DFT results

We ran DFT (PBEsol) on Y2ScGaAlN5 (Cm) and found that its formation energy is -1.33 eV per atom. We ran HSE06@PBE on a two-dimensional crystal of monoclinic BiSbS₃ (P2₁/m) (2 layers thick) and found that its computed band gap is 1.16 eV. When Ca4Hf3ZrTe12 (P-1) is calculated with DFT (r2SCAN), the computed band gap is 0.42 eV. When a (010) film of PbTe (about 8 Å thick) is calculated with DFT (PBEsol), the lattice constant a is 4.460 Å, the lattice constant b is 7.834 Å, the mean distance to the nearest neighbour is 3.057 Å and the height between the outermost atoms is 6.418 Å. When orthorhombic HfTa₃Se₈ (Pmmm) is calculated with DFT-LDA (remark: doubtful: it includes the strain energy of another functional's geometry), the formation energy is -0.72 eV per atom. When the (11-20) facet of rhombohedral InGaSe₃ (R3c) (film thickness 13.6 Å) is calculated with DFT (r2SCAN) (remark: doubtful: it includes the strain energy of another functional's geometry), the surface energy is -0.14 J/m². We ran PBE+D3(BJ) on the v(S)⁰ defect in hexagonal Al₂SeS (P-6m2) (+1.5% biaxial strain in the (0001) plane of the ordered structure, 32-atom supercell) and found that its mean outward shift of the defect site's first shell of neighbours is -0.146 Å and its largest shift of a host atom is 0.146 Å. When tetragonal CaZnCd₂O₄ (P-42m) is calculated with vdW-DF2, the volume is 16.8 Å³ per atom. When Ga substituting for Sn (site 3 of 4) in SnGe (P3m1) (1 in 16) is calculated with rev-vdW-DF2 (remark: doubtful: it includes the strain energy of another functional's geometry), the substitution energy is -0.17 eV. When the (110) facet of half-Heusler MnPtSb (film thickness 8.8 Å) is calculated with r²SCAN+rVV10, the magnetic moment is 1.38 μB per atom. We ran DFT (PBE) on the (11-20) facet of hexagonal TaNbN₂ (P-6m2) (film thickness 8.9 Å) and found that its density of states within about 0.2 eV of the Fermi level is 0.369 states/eV per atom. When a two-dimensional crystal of Hf₂Se₃S is calculated with DFT (PBE), the ionization energy is 5.70 eV. When monoclinic Hg₄Mg₃Zn₃S₄Te₆ (Pm) is calculated with DFT (r2SCAN) (remark: doubtful: it includes the strain energy of another functional's geometry), the energy of mixing from Hg2Zn3S2Te3 and Hg2Mg3S2Te3 in the Cm structure is 6.636 meV/atom. We ran DFT (PBE) on the (010) facet of orthorhombic Ti₂NbN₃ (Immm) (film thickness 6.5 Å) and found that its work function is 2.87 eV. We ran PBE+D3(BJ) on monoclinic PtSSe (P2₁/m) and found that its volume is 18.6 Å³ per atom. We ran LAK on the (11-20) facet of trigonal InGaP₂ (P3m1) (film thickness 4.0 Å) and found that its computed band gap is 2.28 eV. Experiment gives InGaP2 (phase not stated) a band gap of 1.83 eV (p-type layer in tandem cell). We ran DFT-LDA on the (100) surface of Ge4Si (C2/m) (17.1 Å film, hydrogen-capped) and found that its distance between the film's outermost nuclei other than H is 15.87 Å and its shortest distance between two atoms other than H is 2.370 Å. When the (11-20) facet of rhombohedral Si₂CGe (R3m) (film thickness 10.0 Å) is calculated with DFT (PBEsol), the work function is 4.50 eV. When the Bi(Se) defect (site 4 of 4) in trigonal Hf₃Ta₂S₆Se₄ (P3m1) (sublattice concentration 1/12) is calculated with rev-vdW-DF2, the density of states within about 0.4 eV of the Fermi level is 0.360 states/eV per atom. We ran DFT (PBE) on the (010) facet of orthorhombic NbWMo₂ (Cmmm) (film thickness 6.7 Å) and found that its work function is 4.90 eV. When monoclinic Nb₂AsP (Pc) is calculated with DFT (PBE) (remark: doubtful: it includes the strain energy of another functional's geometry), the formation energy is -0.81 eV per atom. When monoclinic Al₆PAs₂Sb₃ (Pm) is calculated with DFT-LDA, the volume is 24.8 Å³ per atom. We ran rVV10 on monoclinic Sn₂Ge₂Se₂TeS (Pm) and found that its mean distance from Te to its 3 nearest neighbours is 2.989 Å and its mean distance from S to its 3 nearest neighbours is 2.528 Å. We ran DFT (PBEsol) on the Hᵢ⁰ defect in trigonal WN (P3m1) (N-rich limit, 36-atom supercell) and found that its formation energy is -0.20 eV.